{"compound": "CdZn4O5", "space_group": "I4/mmm", "system": "+1% biaxial strain in the (001) plane", "method": "hybrid DFT (HSE06)", "unit-cell parameter a [Å]": 3.155, "unit-cell parameter c [Å]": 21.54, "theoretical density [g/cm³]": 7.030, "average nearest-neighbor distance [Å]": 2.087, "min. Zn–1NN distance [Å]": 2.043, "maximum first-shell Zn–neighbour separation r_max [Å]": 2.288}
{"compound": "KPdAu₃C₆N₆", "space_group": "#149", "method": "BEEF-vdW", "cell volume per atom [A^3/atom]": 20}
{"compound": "Cu-Al compound Cu₄Al₃", "space_group": "#146", "method": "HISS", "near-Fermi-level density of states (DOS, window half-width ≈ 0.2 eV) [states/eV per atom]": 0.197}
{"compound": "chromium bismuth telluride CrBiTe₂", "space_group": "#166", "system": "P = 3 GPa", "method": "hybrid DFT (HSE06)", "magnetization M [Bohr magnetons per atom]": 0.0}